DFT results

Compound	Space group	Case	Theory	Result
ZrSn2	P6222	(10-11) surface	r2SCAN	specific surface energy 1.09 J/m2
CaSc2Te4	Pnma	-	HSE06	theoretical electronic band gap 1.11 eV
NbO	Pm-3m	-	r2SCAN+rVV10	net magnetization 0.00 μB/atom
NiCo2Te6	C2/m	-	r2SCAN	formation enthalpy -0.15 eV per atom
Ba2Ca(BO3)2	C2/m	-	r2SCAN	modulus of elasticity in shear 37.8 GPa; modulus of elasticity 99 GPa
Li4Cd2SnGeO8	Pm	-	r2SCAN	V/N 12.2 Å³ per atom
SrCuGe	P63/mmc	-	r2SCAN	net magnetization 0.00 μB/atom
Zr13Hg6N8	P-3m1	-	PBEsol	net magnetization 0.00 μB/atom